Compound & Space group & Case & Method & Remark & Result & expt. \\
\hline
Rb2P3N3 & Fmmm & - & r²SCAN+D3(BJ) & - & ΔE$_f$ 0.03 eV per atom & - \\
LuAg$_2$Al & Fm-3m & - & WC & - & electronic density of states near the Fermi level (within about 0.2 eV) 0.358 states/eV per atom; mean carrier speed at the Fermi energy 7.091 10⁵ m/s & - \\
ordered CdS$_{0.2}$Te$_{0.8}$ & Imm2 & - & MACE-MPA-0 (machine-learned potential) & - & volume 34.3 Å^3/atom & - \\
ordered Cs$_{0.5}$Rb$_{0.5}$AlS$_2$ & C2 & - & DFT (r2SCAN) & - & minimum first-shell distance around Rb 3.629 Å; maximum first-shell Rb–neighbour separation r$_{max}$ 3.685 Å & - \\
scheelite-type barium tungstate & I4$_1$/a & I41/a starting geometry & DFT (PBEsol) & - & ΔE$_f$ -2.70 eV per atom & formation enthalpy = -402 kcal/mol, or -2.91 eV/atom (298 K) \\
TaIrCo$_4$ & F-43m & - & hybrid DFT (HSE06) & - & magnetic moment per atom 1.32 μB/atom & - \\
Cu2Sb-type MnGeAl & P4/nmm & - & MACE-MPA-0 (machine-learned potential) & - & ΔE$_f$ -0.05 eV per atom & - \\
Mo2Sn2PtS10 & P-3m1 & - & hybrid DFT (HSE06) & doubtful: it includes the strain energy of another functional's geometry & ΔE$_f$ -0.40 eV per atom & - \\